HISS run on InGaZnO4 (IGZO) [P2/m], S_O, with its cations ordered, on the O site with 1 Ga + 3 In neighbours at a mean 2.15 Å, net spin 1 μB at charge +1 and 0 μB at charge 0, in a metastable form at charge +1 (remark: one charge is never the lowest (negative U); such barriers missed their lab check, and real ones can be far lower) finished: classical electron capture barrier at charge +1 from the configuration coordinate diagram = 0.61 eV, Marcus activation energy for electron capture by the defect in charge state +1 = 1.14 eV, classical barrier for hole capture at charge state 0 (configuration-coordinate diagram) = 0.00 eV, nonradiative hole capture barrier in the Marcus approximation, charge state 0 before capture = 0.00 eV